Computed values

compound, case, functional, result
first transition state in the aqueous cleavage of the Si-N bond of SiF3-NH2 (a cluster model of silicon nitride) by HF with H3O⁺, "3 further explicit waters, etchant at 1 mol/L, its parts already together, associative path; at this point: Si-F forms and 2 H transfers", ωB97M-V/SMD//B3LYP-D4, Wiberg bond order between the central Si and the leaving N 0.80; IAO charge on the central Si atom 2.07 e; IAO atomic charge on the departing N atom -1.02 e; WBI of the forming Si–F bond 0.14
the first transition state in the aqueous cleavage of the Si-N bond of Si(OH)3-NHSiH3 (a cluster model of silicon nitride) by NH3, "3 further explicit waters, etchant at 1 mol/L, associative path; at this point: Si-O forms and H transfer", ωB97M-V/SMD//B3LYP-D4, Wiberg bond order between the central Si and the leaving N 0.76; IAO charge on the central Si atom 1.82 e; IAO atomic charge on the departing N atom -1.19 e; WBI of the forming Si–O bond 0.39